Calculated properties

HSE predicts that N on O's site near the interface of amorphous HfO2 on amorphous In3GaZn2O8 (6.4 Å into the amorphous In3GaZn2O8 from interface 1) (remark: one site in one model; shallow levels aren't counted; includes a wider rearrangement of the stack) has a stable defect charge at EF − EV = 0, with EV that of a-In3GaZn2O8 of 3 e and an equilibrium defect charge in the n-type limit, EF = EC of amorphous In3GaZn2O8 of -1 e.